First-principles data

PbSnF8 (space group C2/m) was studied in r2SCAN, where its theoretical density equals 5.46 g/cm³, its signed distance to the hull of all other phases (positive above) equals 26 meV atom⁻¹ and its E_coh per atom equals 3.63 eV/atom.

Within r2SCAN+rVV10, SnBr3 (space group R-3) is found to have a theoretical density of 4.72 g/cm³, a signed distance to the hull of all other phases (positive above) of 49 meV atom⁻¹ and an E_coh per atom of 2.71 eV/atom.

Within r2SCAN, potassium tin iodide (space group Pnma) is found to have a theoretical density of 4.29 g/cm³, a signed distance to the hull of all other phases (positive above) of 0 meV atom⁻¹ and an E_coh per atom of 2.58 eV/atom.

CsAgCd2Te3 (space group P4_2/mmc) was studied in r2SCAN+rVV10, where its theoretical density equals 5.51 g/cm³, its signed distance to the hull of all other phases (positive above) equals 77 meV atom⁻¹ and its E_coh per atom equals 2.60 eV/atom.